Computed values

formula  symmetry  system  method  remark  E<sub>vac</sub> − E<sub>F</sub> [eV]
Hf<sub>3</sub>Ir<sub>2</sub>CuAl<sub>3</sub>  #189  (10-10) surface, 18.6 Å film  r2SCAN  -  4.16
Zr<sub>5</sub>Te<sub>4</sub>  #87  (001) surface, 5.7 Å film  r2SCAN  -  3.65
MgTiAu<sub>4</sub>  #65  (010) surface, 17.2 Å film  WC  -  4.99
Co<sub>5</sub>CuGa<sub>4</sub>  #123  (110) surface, 8.0 Å film  r²SCAN+rVV10  -  4.59
TiSi2-type RuAl<sub>2</sub>  -  (001) surface, 8.8 Å film  optB86b-vdW  -  4.66
MoNiCu  #187  (11-20) surface, 6.1 Å film  HSE06  -  4.84
CoPdNi3  Cm  (010) surface, 7.6 Å film  HISS  -  4.14
Sc<sub>2</sub>Pt<sub>4</sub>AlGe  #38  (010) surface, 5.3 Å film  PBEsol  -  4.15
Sn<sub>4</sub>BiTe<sub>5</sub>  #87  (110) surface, 21.1 Å film  optB86b-vdW  -  3.91
SrCaPdGa  Amm2  (110) surface, 10.7 Å film  HSE06  -  3.02
Au<sub>2</sub>Zn<sub>2</sub>In  #127  (100) surface, 7.8 Å film  PBEsol  -  4.55
Zr<sub>2</sub>TiPdTe<sub>8</sub>  #6  freestanding sheet, 2 layers  optB88-vdW  -  4.85
Nb<sub>3</sub>C<sub>2</sub>  #167  (0001) surface, 15.0 Å film  r2SCAN  -  4.75
FePt<sub>3</sub>  #194  (0001) surface, 8.9 Å film  r2SCAN  -  5.37
HfTiSi  P-62m  (10-10) surface, 18.0 Å film  OFR2  -  3.81
La<sub>3</sub>Cu<sub>2</sub>Sn<sub>2</sub>  #71  (100) surface, 4.4 Å film  HSE06  -  2.76
Mg<sub>2</sub>Ag<sub>3</sub>In  #65  (010) surface, 20.8 Å film  HSEsol  -  4.37
MgPd<sub>2</sub>As  -  (001) thin film, about 8 Å thick (on the ordered crystal's own axes), with Zn for the outermost Mg  HSE12s  -  4.97
La<sub>5</sub>SnTe<sub>4</sub>  #87  (110) surface, 14.4 Å film  mBEEF  -  2.76
TaNbVW  -  (110) thin film, about 11 Å thick, with Hf for the outermost Nb  HSE12s  -  4.70
LaRhSn<sub>2</sub>  #63  (100) surface, 4.5 Å film  r2SCAN  -  3.43
CaZn<sub>2</sub>Al<sub>2</sub>  -  (100) thin film, about 8 Å thick, with Ga for the outermost Al  PBEsol  -  3.87
Mg<sub>3</sub>Zn<sub>2</sub>In  #123  (110) surface, 6.9 Å film  r²SCAN+SOC  doubtful: the cells may differ in a second way, such as a distortion that only some of them made, so their differences needn't come from the stated change  3.99
CrN<sub>2</sub>  #187  (11-20) surface, 5.4 Å film  r2SCAN  doubtful  3.39
BaSr2Zn  -  (110) film, about 8 Å thick (on the ordered crystal's own axes)  HSE12s+SOC  -  2.50
LaPSe  #62  (010) surface, 11.6 Å film  TASK  -  4.02
ZrTa<sub>2</sub>WC<sub>4</sub>  #119  (100) surface, 11.2 Å film  BEEF-vdW  -  3.68
YRh<sub>2</sub>Zn<sub>4</sub>  #136  (100) surface, 11.0 Å film  optB88-vdW  -  4.31
Ag<sub>2</sub>Zn<sub>3</sub>Ga<sub>2</sub>  #12  (001) surface, 19.6 Å film  AM05  -  4.27
CaFeC  #129  (101) surface, 12.6 Å film  HSE12s  -  3.78
Ta2NbAsP2  Amm2  (010) surface, 19.9 Å film  HSE06  -  4.26
WCrB  Immm  (100) surface, 4.6 Å film  r2SCAN  -  4.56